DFT results

formula & space group & system & theory & remark & energy of substitution [eV] \\
\hline
tetragonal Zn$_{5}$SSe$_{2}$Te$_{2}$ & I$\bar{4}$m2, #119 & zinc-site antimony (Sb$_{\mathrm{Zn}}$) (next to 4 Te), 1 in every 15 substituted & GGA-PBEsol & - & 3.00 \\
tetragonal Rh$_{3}$Al & I4/mmm, #139 & aluminum-site mercury (Hg$_{\mathrm{Al}}$), 1 in every 8 substituted & GGA-PBEsol & - & 2.49 \\
cubic K$_{2}$LiAlH$_{6}$ & - & potassium-site sodium (Na$_{\mathrm{K}}$), 1 in every 8 substituted & HSE06 & doubtful: it includes the strain energy of another functional's geometry & 0.36 \\
SrSi2-type BaSi$_{2}$ & - & silicon-site arsenic (As$_{\mathrm{Si}}$), 1 in every 16 substituted & GGA-PBEsol & - & -0.25 \\
ordered Rb0.5K0.5SbS2 & C2, no. 5 & Ge_Sb (site 2 of 2), site fraction 1/8 & r²SCAN & - & 0.71 \\
tetragonal Ti$_{4}$Ag$_{3}$ & I4/mmm, #139 & titanium-site hafnium (Hf$_{\mathrm{Ti}}$) (site 1 of 2), 1 in every 20 substituted & MS0 & doubtful: it includes the strain energy of another functional's geometry & 0.03 \\
hexagonal Pt$_{2}$B & P6$_{3}$/mmc, #194 & platinum-site magnesium (Mg$_{\mathrm{Pt}}$), 1 in every 16 substituted & PET-MAD-S 1.6 (machine-learned potential) & - & -1.14 \\
monoclinic CsCrP$_{2}$S$_{7}$ & C2, #5 & sulfur-site chlorine (Cl$_{\mathrm{S}}$) (site 1 of 4), 1 in every 28 substituted & r2SCAN+rVV10 & - & 0.44 \\
orthorhombic NbW$_{2}$MoS$_{8}$ & Pmm2, #25 & tungsten-site bismuth (Bi$_{\mathrm{W}}$) (site 2 of 2), 1 in every 4 substituted & rev-vdW-DF2 & - & 5.54 \\
trigonal Pt$_{2}$In$_{3}$ & P$\bar{3}$m1, #164 & indium-site gold (Au$_{\mathrm{In}}$) (11-fold site), 1 in every 18 substituted & GGA-PBEsol & doubtful & 0.62 \\
zinc blende InSb & F$\bar{4}$3m, #216 & indium-site gadolinium (Gd$_{\mathrm{In}}$), 1 in every 16 substituted & GGA-PBEsol & - & -0.41 \\
macedonite (PbTiO$_{3}$) & - & lead-site ruthenium (Ru$_{\mathrm{Pb}}$), 1 in every 8 substituted & r2SCAN+rVV10 & - & 3.27 \\
trigonal Hg$_{5}$ZnS$_{6}$ & P3m1, #156 & mercury-site cadmium (Cd$_{\mathrm{Hg}}$) (site 2 of 5), 1 in every 20 substituted & vdW-DF3-opt1 & - & -0.98 \\
triclinic Bi$_{3}$Sb$_{3}$S$_{2}$Te$_{7}$ & P1, #1 & tellurium-site selenium (Se$_{\mathrm{Te}}$) (site 1 of 7), 1 in every 14 substituted & rVV10 & - & -0.31 \\
tetragonal BaAuZn$_{2}$Ga & I4mm, #107 & barium-site calcium (Ca$_{\mathrm{Ba}}$), 1 in every 5 substituted & GGA-PBEsol & - & 0.11 \\
orthorhombic NaScP$_{2}$S$_{6}$ & Fdd2, #43 & scandium-site magnesium (Mg$_{\mathrm{Sc}}$), 1 in every 4 substituted & optPBE-vdW & doubtful: it includes the strain energy of another functional's geometry & 2.97 \\